{"formula": "Au2PdNiSi4", "sg": "#6", "xc": "PBE", "density of states within about 0.2 eV of the Fermi level [states/eV per atom]": 0.368}
{"formula": "Pb2BiTaO6", "sg": "P4/mmm", "xc": "LAK", "density of states within about 0.2 eV of the Fermi level [states/eV per atom]": 0.147}